Simulation summary

Crystal & Symmetry & Functional & Average phonon frequency [cm^-1] & TD derived from the average phonon frequency [K] & Width of the widest forbidden frequency range between phonon bands [cm^-1] & E_ZPE [meV atom⁻¹] & Constant-volume specific heat capacity at 298 K [kJ/(kg K)] \\
\hline
PdGaCrO6 & P42nm & r2SCAN & 410 & 787 & 35 & 76.3 & 0.496 \\